r2SCAN+rVV10 run on bcc Ta (110) grown on orthorhombic CaB2O4 (101) finished: shortest film–substrate distance = 2.01 Å, interfacial dipole shift = 1.72 eV
r2SCAN+rVV10 run on P63/mmc BN(0001) on P63mc CdSe(0001)B, fit 2 finished: work of separation W_sep = 0.367 J m-2, shortest film–substrate distance = 2.50 Å, interfacial dipole shift = -0.750 eV
r2SCAN+rVV10 with HSE06 band edges run on hexagonal GaN (11-20)/fluorite CaF2 (110) heterointerface, fit 3 finished: valence band discontinuity ΔEv (positive if higher in the film) = 3.96 eV, conduction band discontinuity ΔEc (positive if higher in the film) = -2.33 eV
r2SCAN+rVV10 run on cubic SrTiO3 (110) grown on cubic Dy2O3 (110) finished: work of separation W_sep = 1.37 J m-2, shortest film–substrate distance = 2.18 Å, interfacial dipole shift = 1.84 eV
r2SCAN+rVV10 run on hexagonal Ru (0001) grown on cubic NaCl (100), fit 2 finished: shortest film–substrate distance = 2.86 Å, interfacial dipole shift = 1.55 eV
r2SCAN+rVV10 run on trigonal MgI2 (0001) grown on trigonal SrZn2As2 (0001) finished: work of separation W_sep = 0.302 J m-2, shortest film–substrate distance = 3.17 Å, interfacial dipole shift = -0.996 eV
r2SCAN+rVV10 with HSE06 band edges run on ε-GaSe (0001)/fluorite CaF2 (111) heterointerface finished: valence band discontinuity ΔEv (positive if higher in the film) = 3.92 eV, conduction band discontinuity ΔEc (positive if higher in the film) = -3.79 eV
HSE06 + spin-orbit coupling run on Al0.25Ga0.75As/Al0.0625Ga0.9375As0.75Sb0.25 on GaAs(001) finished: conduction band discontinuity ΔEc (positive if higher in the second layer) = -0.0977 eV, valence band discontinuity ΔEv (positive if higher in the first layer) = -0.500 eV, calculated band gap Eg of the first layer = 1.62 eV, calculated band gap Eg of the second layer = 1.03 eV
r2SCAN+rVV10 with HSE06 band edges run on P63/mmc Sr(0001) on F-43m BAs(110) (remark: this method failed a lab check: a barrier's change between two metals on one substrate) finished: Schottky barrier Φn = 1.31 eV, Schottky barrier Φp = 0.444 eV
r2SCAN+rVV10 with HSE06 band edges run on rhombohedral RbLuSe2 (10-14)/rhombohedral RbHoSe2 (10-14) heterointerface (remark: 4f levels left out) finished: valence band discontinuity ΔEv (positive if higher in the film) = 0.0267 eV, conduction band discontinuity ΔEc (positive if higher in the film) = 0.117 eV
DFT-r2SCAN run on Cu2OTh2Ti2 in I4/mmm, no. 139 finished: atomic volume = 18.3 A^3/atom
r2SCAN+rVV10 run on fcc Co (100) grown on cubic NaCl (100) (remark: this method failed a lab check: work of separation) finished: work of separation W_sep = 0.421 J m-2